We ran r2SCAN+rVV10 on SnGeO (space group C2/m, no. 12) and found that its atomic volume is 19.0 Å3/atom.